According to r²SCAN+rVV10, HgBiSbS4 (space group C2/m, monoclinic) has a Sb 5s-band center vs. VBM (occupied states) of -7.96 eV, a 5p-projected electron count per Sb site in the occupied bands of 2.3, a 3p-projected electron count per S site in the occupied bands of 4.7 and a S 3p-band center vs. VBM (occupied states) of -2.45 eV.
According to r²SCAN+rVV10, GdHBrCl (space group P-3m1, trigonal) has a Br 4p-band center vs. VBM (occupied states) of -1.81 eV, a 3p-projected electron count per Cl site in the occupied bands of 5.4 and a Cl 3p-band center vs. VBM (occupied states) of -2.57 eV.
According to r²SCAN+rVV10, TlKTe (space group Pnma, orthorhombic) has a Te 5s-band center vs. VBM (occupied states) of -9.71 eV, a 5p-projected electron count per Te site in the occupied bands of 4.8 and a Te 5p-band center vs. VBM (occupied states) of -1.05 eV.
According to r²SCAN+rVV10, CuTlKCl3 (space group Cmcm, orthorhombic) has a Cu 3d-band center vs. VBM (occupied states) of -0.78 eV, a 3p-projected electron count per Cl site in the occupied bands of 5.6 and a Cl 3p-band center vs. VBM (occupied states) of -3.73 eV.
At the r²SCAN+rVV10 level, PaNaRb2S4 (space group P2/m, monoclinic) shows a S 3p-band center vs. VBM (occupied states) of -1.37 eV.
According to r²SCAN+rVV10, BaYCuTe2Se (space group Cmcm) has a Te 5s-band center vs. VBM (occupied states) of -10.79 eV, a 5p-projected electron count per Te site in the occupied bands of 4.9, a Te 5p-band center vs. VBM (occupied states) of -2.36 eV, a 4p-projected electron count per Se site in the occupied bands of 5.0 and a Se 4p-band center vs. VBM (occupied states) of -3.24 eV.
At the r²SCAN+rVV10 level, KTl2Cl4 (space group C2/m) shows a Cl 3p-band center vs. VBM (occupied states) of -1.91 eV.
According to r²SCAN+U+rVV10, TiGaCs2Cl6 (space group Immm, orthorhombic) has a Ti 3d-band center vs. VBM (occupied states) of -2.42 eV, a 3p-projected electron count per Cl site in the occupied bands of 5.6 and a Cl 3p-band center vs. VBM (occupied states) of -3.02 eV.
According to r²SCAN+rVV10, Ga2ZnTe2Se2 (space group C2, monoclinic) has a Te 5s-band center vs. VBM (occupied states) of -10.93 eV, a 5p-projected electron count per Te site in the occupied bands of 4.4, a Te 5p-band center vs. VBM (occupied states) of -2.42 eV, a 4p-projected electron count per Se site in the occupied bands of 4.6 and a Se 4p-band center vs. VBM (occupied states) of -2.93 eV.
According to r²SCAN+rVV10, In3SrCs3I8 (space group R-3m, rhombohedral) has an I 5p-band center vs. VBM (occupied states) of -1.75 eV.
At the r²SCAN+rVV10 level, CsNpSe2 (space group P63/mmc) shows a Se 4p-band center vs. VBM (occupied states) of -2.86 eV.
At the r²SCAN+rVV10 level, ErTb2Tl3Se6 (space group C2/m, monoclinic) shows a Se 4p-band center vs. VBM (occupied states) of -2.73 eV.
According to r²SCAN+rVV10, In2ZnS4 (space group P2/m, monoclinic) has a S 3p-band center vs. VBM (occupied states) of -2.19 eV.
At the r²SCAN+rVV10 level, Cs3TlCd2Br8 (space group P-3m1) shows a Cd 4d-band center vs. VBM (occupied states) of -7.49 eV, a 4p-projected electron count per Br site in the occupied bands of 5.6 and a Br 4p-band center vs. VBM (occupied states) of -1.56 eV.
At the r²SCAN+rVV10 level, RhTlRbCl6 (space group P312, trigonal) shows a Rh 4d-band center vs. VBM (occupied states) of -3.03 eV, a 3p-projected electron count per Cl site in the occupied bands of 5.4 and a Cl 3p-band center vs. VBM (occupied states) of -3.12 eV.
According to r²SCAN+rVV10, AcTeBr (space group Pnma, orthorhombic) has a Te 5p-band center vs. VBM (occupied states) of -1.41 eV, a 4p-projected electron count per Br site in the occupied bands of 5.2 and a Br 4p-band center vs. VBM (occupied states) of -3.91 eV.
At the r2SCAN level, CrLaS3 (space group Pnma, orthorhombic) shows a S 3p-band center vs. VBM (occupied states) of -3.10 eV.
According to r²SCAN+rVV10, InAg2TlCl6 (space group R3, rhombohedral) has an In 5s-band center vs. VBM (occupied states) of -7.32 eV, a 5p-projected electron count per In site in the occupied bands of 1.4, a 3p-projected electron count per Cl site in the occupied bands of 5.5 and a Cl 3p-band center vs. VBM (occupied states) of -2.85 eV.
According to r²SCAN+rVV10, HgTl2CsCl5 (space group I4/mcm, tetragonal) has a Hg 5d-band center vs. VBM (occupied states) of -6.14 eV, a 3p-projected electron count per Cl site in the occupied bands of 5.6 and a Cl 3p-band center vs. VBM (occupied states) of -1.96 eV.
At the r2SCAN level, Cu3Lu2CsSe5 (space group Cmcm, orthorhombic) shows a Cu 3d-band center vs. VBM (occupied states) of -1.96 eV, a 4p-projected electron count per Se site in the occupied bands of 4.8 and a Se 4p-band center vs. VBM (occupied states) of -3.30 eV.
According to r²SCAN+rVV10, Ga2HgLi2Cl6 (space group P-1, triclinic) has a Cl 3p-band center vs. VBM (occupied states) of -2.89 eV.
According to r²SCAN+U, K2NaUCl6 (space group P21/c) has a Cl 3p-band center vs. VBM (occupied states) of -4.07 eV.
At the r2SCAN level, SnAgSbS4 (space group Imma, orthorhombic) shows a Sb 5s-band center vs. VBM (occupied states) of -7.93 eV, a 5p-projected electron count per Sb site in the occupied bands of 2.2, a 3p-projected electron count per S site in the occupied bands of 4.7 and a S 3p-band center vs. VBM (occupied states) of -3.27 eV.
At the r²SCAN+U level, NpK3Cl7 (space group Cm, monoclinic) shows a Cl 3p-band center vs. VBM (occupied states) of -1.34 eV.